## Lu$_{2}$AuCu [Pmc2$_{1}$]
PET-OMat-S (machine-learned potential) results
Hill shear modulus: 30.58 GPa
polycrystalline Young's modulus (Hill): 82.15 GPa
Poisson's ratio ν$_{H}$ in the Hill approximation: 0.343
longitudinal sound velocity v$_{l}$ (polycrystalline): 3.285 km/s
transverse acoustic velocity v$_{T}$ in polycrystalline form: 1.605 km/s
θ$_{D}$^el: 193.5 K

## Ti6In2N [Fm-3m], (111) surface, 9.5 Å film
r2SCAN results
vacuum work function: 4.57 eV

## Cs3Ag2Cl3Br2 [Fmmm], Se substituting for Cl (next to 6 Cs), 1 in 9
vdW-DF2 results
remark: doubtful: it includes the strain energy of another functional's geometry
substitutional energy: 3.03 eV

## AgZnInTe$_{3}$ [Cm]
PBEsol results
Hill shear modulus: 17.11 GPa
polycrystalline Young's modulus (Hill): 45.74 GPa
Poisson's ratio ν$_{H}$ in the Hill approximation: 0.337
longitudinal sound velocity v$_{l}$ (polycrystalline): 3.407 km/s
transverse acoustic velocity v$_{T}$ in polycrystalline form: 1.691 km/s
θ$_{D}$^el: 179.8 K

## SrMgGe [Pnma], Bi-on-Ge substitution (Bi$_{\mathrm{Ge}}$), 1 in 8
PBEsol results
substitutional energy: -0.05 eV

## YPt$_{5}$Al$_{2}$(100) [I4/mmm], 10.2 Å film
HISS results
density of states N(E) averaged over approximately E$_{F}$ ± 0.2 eV: 0.303 states/eV per atom

## magnesium indium selenide [P-42m]
r2SCAN results
lattice parameter a: 5.820 Å
c-axis length: 5.934 Å

## C [Fd-3m], (111) surface, 8.2 Å film, hydrogen-capped
r2SCAN results
ionization energy: 3.69 eV

## CaRhGeSi$_{2}$(100) [I4mm], 6.2 Å film
r2SCAN results
remark: doubtful
density of states N(E) averaged over approximately E$_{F}$ ± 0.2 eV: 0.401 states/eV per atom

## thallium monotelluride [C2/c], In-on-Tl substitution (In$_{\mathrm{Tl}}$), 1 in 16
vdW-DF2 results
remark: doubtful
density of states N(E) averaged over approximately E$_{F}$ ± 0.4 eV: 0.271 states/eV per atom

## Ba$_{2}$SnBi$_{2}$ [Immm]
r2SCAN results
density of states N(E) averaged over approximately E$_{F}$ ± 0.2 eV: 0.436 states/eV per atom

## ZrVAt$_{6}$ [P-31m], neutral Zr interstitial (Zr$_{\mathrm{i}}$), 24-atom cell
rev-vdW-DF2 results
remark: doubtful: the moment doesn't fit the electron count, so bands are partly filled on this k-mesh
net spin magnetic moment per cell: 9.995 μ_B
maximum local spin moment: 2.381 μ_B

## Mg$_{2}$La$_{3}$In$_{4}$(001) [C2/m], 17.2 Å film
HSE06 results
remark: doubtful: it includes the strain energy of another functional's geometry
surface energy: 0.74 J m⁻²

## ZrSn$_{3}$S$_{5}$Se$_{3}$ [P3m1], neutral antisite Se on the Sn sublattice (Se$_{\mathrm{Sn}}$) (site 3 of 3), 36-atom cell, from the pure elements
r2SCAN+D3(BJ) results
defect formation enthalpy ΔH$_{f}$: 2.17 eV

## TiTa$_{2}$Si$_{2}$ [P4/mbm]
r2SCAN results
density of states N(E) averaged over approximately E$_{F}$ ± 0.4 eV: 0.316 states/eV per atom

## MAX-phase Ti$_{2}$GaC, Si-on-C substitution (Si$_{\mathrm{C}}$), 12.5% Si
r2SCAN-L results
density of states N(E) averaged over approximately E$_{F}$ ± 0.4 eV: 0.427 states/eV per atom